First-principles data

| Formula | Theory | Remark | Reaction energy from total electronic energies [eV] | Reaction free energy at 200 °C with each gas at 1 bar [eV] | Reaction free energy at 300 °C with each gas at 1 bar [eV] | Reaction free energy at 400 °C with each gas at 1 bar [eV] |
|---|---|---|---|---|---|---|
| the reaction TiBr4(g) + 3/2 NH3(g) → TiN(s) + 1/4 NHNH(g) + 4 HBr(g) | optB88-vdW//rev-vdW-DF2 | this method missed its lab check, putting depositions too far uphill | 2.86 | 1.46 | 1.26 | 1.06 |
| the reaction TiI4(g) + 4 SiH2Cl2(g) → TiSi2(s) + 2 SiCl2(g) + 4 HCl(g) + 4 HI(g) | optB88-vdW//rev-vdW-DF2 | this method missed its lab check, putting depositions too far uphill | 9.13 | 5.68 | 5.03 | 4.38 |